First-principles data

| Compound | Case | Theory | Remark | Ga 1s BE shift (initial state only) vs. mean Ga BE of the defect-free film [eV] | Initial-state contribution to the Ga 1s binding energy shift, referenced to the same atom with no defect present [eV] |
|---|---|---|---|---|---|
| underdense amorphous InGaZnO4 of density 4.75 g/cm³ | Ga atom (bonded to 4 O; 3.04 Å from the defect) at interstitial H (charge -1; as a hydroxyl; nearest metals In at 2.6 Å, Zn at 2.7 Å, In at 2.7 Å, Ga at 3.0 Å and Ga at 3.1 Å) | r²SCAN | not checked against measurements; a learned potential made the glass; metals trap two of the electrons, and in HSE06 such forms are almost never as stable as charge +1; without the cell's charged background, about 0.2 eV higher per unit of positive charge; with the core hole its sign may differ | -0.17 | -0.17 |